First-principles data

[DFT (PBE)] PbGe3 (P3m1): ρ = 6.239 g/cc, nearest-neighbor distance averaged over all atoms = 2.576 Å, lattice constant a = 4.279 Å, c lattice constant = 7.136 Å, mean distance d_avg of the 4 nearest atoms from the Pb site = 2.717 Å